DFT results

hydroxylated anatase TiO2(001), with 4.7 terminal OH per nm², Ti atom (bonded to 4 Cl, and to O of the surface) of intact adsorbed TiCl4, coverage 0.78 per nm² / HSE06 ΔSCF on r²SCAN+rVV10 geometries (remark: not checked against measurements; the real surface's full reconstruction is left out; a bond of the surface opens; less sure, as electrons probably drifted into a level that the hole pulls down; less sure for a transition metal in a compound) / E$_B$(Ti 2p3/2) − E$_B$(Ti 2p3/2 of Ti bonded to 4 Cl in gas-phase TiCl$_4$): -1.19 eV
clean C54-TiSi$_2$(001), surface Ti atom (bonded to 8 Si, and to C and Ru of the adsorbate; level with the adsorbate-free surface's top heavy atom; one of 2 alike) beside intact adsorbed RuCp2, at a coverage of 0.64/nm² / PBEsol ΔSCF on r²SCAN+rVV10 geometries (remark: its lab check passed, but had no case like this; the thin slab distorts; the surface is metastable, as it has a lower form; partly dissociated, with a bond stretched by over 18%; a bond of the surface opens) / ΔBE(Ti 2p3/2) vs. the substrate peak: 0.61 eV
bare TiN(100), surface Ti atom (bonded to 5 N, and to Cl of the adsorbate; level with the adsorbate-free surface's top heavy atom; one of 2 alike) beside the adsorbed product of the step TiCl4 → TiCl3* + Cl*, coverage 0.86 per nm² / RPBE ΔSCF on r²SCAN+rVV10 geometries (remark: its lab check passed, but had no case like this; not fully relaxed in its magnetic state; the product may have lower forms) / ΔBE(Ti 2p3/2) vs. the substrate peak: 0.09 eV